First-principles data

Calculations on the aqueous cleavage of the Ti-O bond of Ti(OH)3-OTi(OH)3 (a cluster model of TiO2) by HF (no further explicit waters, etchant at 1 mol/L, a path on which the metal first binds the new group) with B3LYP-D4/C-PCM (remark: this method missed its lab check; the metal has fewer neighbors than in many solids, so may react far more easily than its film; the metal may hold too few waters; ωB97M-V's barriers on metals are below measured ones; forms with a further bridge, which can be much lower, were left out) yield a free energy rise between the two structures that determine the ωB97M-V barrier (25 °C) of 60.3 kJ/mol.
Calculations on an O atom (bonded to 3 Hf at 2.03 to 2.24 Å; 2.1 Å from the defect's centre; 1.3 Å into the amorphous HfO2 from the interface) at an O vacancy (charge 0; 1.5 Å into the amorphous HfO2 from the interface) in a stack of amorphous HfO2/monolayer WSe2 stack with r²SCAN ΔSCF on HSE06+D3(BJ) geometries (remark: atoms' shifts narrowly missed their lab check; one small model of the interface) yield an O 1s CLS vs. mean BE inside defect-free a-HfO2 of -0.68 eV.
With optB88-vdW//rev-vdW-DF2, we obtain for the reaction Zr(CH3O)(MeCp)* → Zr(CH3O)* + (MeCp)* on Al-terminated D023-ZrAl3(110) (remark: the same calculation in rev-vdW-DF2 missed its lab check; DFT didn't follow the whole path; the saddle is mainly another motion than the bond's breaking) a forward barrier Ea,fwd, referenced to the adsorbed reactant of 1.88 eV.
With RPBE//r²SCAN+rVV10, we obtain for the reaction AsH3(g) → AsH2* + H* (dissociative adsorption; AsH2 goes to the In atom and H to the As atom) at a threefold atom at the trench's edge and the dimer atom that it bears (bare In and bare As) on clean InAs(001)-β2(2×4) (2.96 nm² surface cell) (remark: not checked against measurements) an E_ads before reaction (negative = bound) of 0.02 eV and a product energy referenced to the separated reactants of -0.24 eV.
Calculations on the (W(Hf) + Ba(Hf)) complex in monoclinic hafnia (defect charge of 0) with r2SCAN meta-GGA (remark: such values missed their lab check, which had only other elements) yield an initial-state Hf 4f BE shift vs. pristine bulk (one atom, 4.4 Å from defect center) of 0.05 eV.
With LC-ωPBE-D3(BJ)/SMD//B3LYP-D4, we obtain for Si-O hydrolysis of SiF3-OAl(OH)2(H2O)(aq) by H2O (Al silicate cluster) (associative pathway in pure water, 3 extra explicit H2O) (remark: this method missed its lab check; includes the metal's uptake of water; the metal may hold too few waters; forms with a further bridge, which can be much lower, were left out) a complexation free energy at 25 °C (reactant complex minus separated reactants) of -18.0 kJ/mol, a Gibbs free energy of the first transition state (Si-O bond formation and H transfer) relative to the separated reactants at 25 °C of 11.3 kJ/mol, a free energy of intermediate 1 (adduct) at 25 °C with respect to the separated reactants of -14.0 kJ/mol, a relative Gibbs energy of TS2 (hydrogen transfer, 25 °C, separated reactants as zero) of 10.9 kJ/mol, a ΔG(IM2) relative to isolated reactants (adduct, T = 25 °C) of 5.6 kJ/mol and a free energy at 25 °C of the third activated complex (cleavage of the Si-O bond) with the separated reactants taken as zero of 27.7 kJ/mol.
With ωB97X-D3(BJ), we obtain for gaseous YH(NMe2)2⁺ (doublet, cation of: bis(dimethylamido)hydridoyttrium) a centre-to-ligand Y–H distance of 1.958 angstrom, a shortest center-to-ligand Y-N distance of 2.051 angstrom, a max. central atom-ligand distance d(Y-N) of 2.371 angstrom, a smallest H–Y–N bond angle of 104 deg, a ∠(H–Y–N)_max of 117 deg and a ∠N–Y–N of 101 deg.
Calculations on wurtzite AlN with Sr on 12.5% of the cation sites and Ti on 12.5% of the cation sites (stress-free, one quasi-random Al36Sr6Ti6N48 cell, lowest unconstrained path found for polarization reversal in 48 formula units) with r²SCAN+rVV10 yield a VTS per cation of 23.54 Å3, a c/a (TS) of 1.599 and a computed electronic band gap (at the transition state) of 1.78 eV.
Calculations on an S vacancy with added Cl near the interface of amorphous Al2O3 on monolayer MoS2 (1.5 Å into the monolayer MoS2 from interface 1) with HSE06+D3(BJ) (remark: one site in one model; not checked against measurements) yield a reaction energy for passivation exchanging atoms with gas-phase Cl2, Fermi level at mid-gap of monolayer MoS2, exothermic negative of -2.85 eV and a passivation reaction energy (negative if exothermic) from HCl, releasing 1/2 H2 (Fermi level at mid-gap of monolayer MoS2) of -1.87 eV.
With G0W0@ωB97X-D3(BJ)//ωB97X-D3(BJ), we obtain for gaseous Co(MeCp)(CO)2 (name: dicarbonyl(methylcyclopentadienyl)cobalt) (remark: not checked against measurements) a vertical ionization energy from occupied level 13 (counted from the HOMO, degenerate levels as one) of 15.3 eV, a vertical ionization energy from occupied level 14 (counted from the HOMO, degenerate levels as one) of 15.8 eV, a vertical ionization energy from occupied level 15 (counted from the HOMO, degenerate levels as one) of 17.1 eV, a vertical ionization energy from occupied level 16 (counted from the HOMO, degenerate levels as one) of 18.0 eV, a vertical ionization energy from occupied level 17 (counted from the HOMO, degenerate levels as one) of 18.4 eV and a vertical ionization energy from occupied level 18 (counted from the HOMO, degenerate levels as one) of 18.4 eV.
Calculations on the aqueous cleavage of the Si-Ge bond of SiH-Ge at a corner of a ten-atom cage cut from silicon and capped with H, as on a (111) face, with Si elsewhere (a cluster model of SiGe) by water (associative pathway in pure water, 3 extra explicit H2O) with r²SCAN-D4/SMD//B3LYP-D4 (remark: this method missed its lab check; the change with temperature is unreliable; rough, as its top isn't a saddle; ωB97M-V's barriers for Ge and SiGe are far above those from measured etch rates) yield a log10 of the pseudo-first-order Eyring rate constant per bond in s⁻¹ at 80 °C in pure water of -6.0 and a log10 of the pseudo-first-order Eyring rate constant per bond in s⁻¹ at 160 °C in pure water of -3.9.
With r²SCAN+rVV10, we obtain for a 4-atom Nb cluster on bare ZrN(100) (unreacted with the surface) (remark: this method missed its lab check; the program warned about an electronic state) an energy of the non-flat (heaped or upright) geometry referenced to the flat-lying geometry of 3.12 eV.
With HSE06 on r²SCAN geometries, we obtain for an O atom (bonded to 3 In and 1 Ga; 3.68 Å from the defect) at interstitial H (charge +1; as a hydroxyl; nearest metals In at 2.5 Å, In at 2.7 Å, In at 2.9 Å, In at 3.0 Å and In at 3.1 Å) in amorphous In-Ga-O with In:Ga = 3:1 (remark: such values missed their lab check; a learned potential made the glass) a ¹⁷O NMR quadrupolar coupling parameter C_Q of -2.12 MHz.
Calculations on the reaction S(g) → S(surface) on initially bare Mo(211), after adsorbing 1.0 S per nm² (0.97 nm² cell) with r²SCAN+rVV10 (remark: this method missed its lab check; r2SCAN+rVV10's magnetism here may be an artefact) yield a mean ΔE_rxn from zero up to this coverage of -6.15 eV.
Calculations on the recoil ejection of AlF2 from the surface of rearranged form of amorphous Al2O3 with OH, then modified (added HF: 1.8 per nm²) (kick along the outward normal to the group AlF2 as a whole, which has 2 Al-O bonds to the surface and whose Al lies 1.68 Å below the highest atom, 1.11 nm² cell at 0 K, one trajectory after a recoil of 18.77 eV, the departing fragment being the kicked atoms with any ligands that hung on them, less any that have broken away) with r²SCAN molecular dynamics (remark: may be off, as the trajectory didn't conserve energy well; a learned potential made the glass) yield a maximum restoring force on the departing fragment of 4.86 eV/Å and a rise of the departing fragment at the greatest force of 4.91 angstrom.
Calculations on Fe_4/F-TiN(111) (full F layer on the next N sites) (unreacted with the surface) with RPBE (remark: the same calculation in r2SCAN+rVV10 missed its lab check; rests on an intact structure that is metastable against reacting with the surface; an idealized termination) yield an energy of the non-flat (heaped or upright) geometry referenced to the flat-lying geometry of -0.50 eV.